diamond cubic Si in Fd3̄m, ruthenium interstitial, charge +1, spin 1/2, about D2d symmetry, nucleus: Si with 4 Si at 2.33 to 2.40 Å and 1 Ru at 2.44 Å, 2.44 Å from the atom with the most spin, mean of 4 alike
functional: r2SCAN on HSE06 geometries
remark: the isotropic part lacks core polarization
isotropic ²⁹Si hyperfine coupling a: -17.8 MHz
axial ²⁹Si hyperfine coupling b (A∥ = a + 2b): -8.93 MHz